Simulation summary

compound  space group  method  remark  static εr  observed
inverse spinel magnesium ferrite  Imma, #74  HSE06+D3  D3 may have made this false  13.6  MgFe2O4 (spinel, Fd-3m): static permittivity = 9.66 (real part at 4.55 GHz)